Q: What does r²SCAN give for orthorhombic RhCu3Al6 (space group Pnnm)?
A: The interband ε2 averaged over 800–2500 nm is 29.

Task: estimate the r²SCAN result for orthorhombic Sr2Pt5Ag5 (space group Pmmm).
Answer: interband ε2 averaged over 800–2500 nm 20